[PBEsol+DMFT] 1T-TiS2, selenium at the titanium position, 1 in every 9 substituted: highest long-lived on-site d-electron moment in the paramagnetic (PM) phase = 0.060 μ_B, maximum instantaneous local moment of a d shell = 1.446 μ_B
[PBEsol+DMFT] A15 Mo3Si (Pm-3n), Li substituting for Si, 1 in 8: highest long-lived on-site d-electron moment in the paramagnetic (PM) phase = 0.000 μ_B, maximum instantaneous local moment of a d shell = 1.746 μ_B